PBE+D3(BJ) run on MgO finished: average electron effective mass = 0.35 m_e
r2SCAN meta-GGA run on Hf2TaC3 (P-3m1) (remark: without LO-TO splitting) finished: highest optical phonon frequency at Γ = 662 cm^-1
PET-OMAD-S (machine-learned potential) run on AlB3As4 (P-43m) finished: longitudinal sound velocity v_l (polycrystalline) = 6.574 km s⁻¹, polycrystalline transverse sound velocity = 3.892 km s⁻¹, elastic-constant Debye temperature T_D = 510.5 K
HSE06@PBE run on pyrite-type MgTe2 (Pa-3) finished: calculated band-gap energy = 1.7 eV